{"compound": "a-InGaZnO₄", "system": "O atom (bonded to 1 In, 1 Ga and 2 Zn; 2.81 Å from the defect) at an O vacancy holding one H (charge -1; as H on metal; the missing O was bonded to 1 In and 3 Zn; nearest metals In at 1.4 Å, Zn at 2.2 Å, Zn at 2.4 Å, Zn at 3.0 Å and In at 3.2 Å)", "method": "LAK on r2SCAN geometries", "remark": "such values missed their lab check; a learned potential made the glass; metals trap two of the electrons, and in HSE06 such forms are almost never as stable as charge +1; includes a lasting rearrangement of the glass", "¹⁷O quadrupolar coupling constant C_Q [MHz]": -3.09}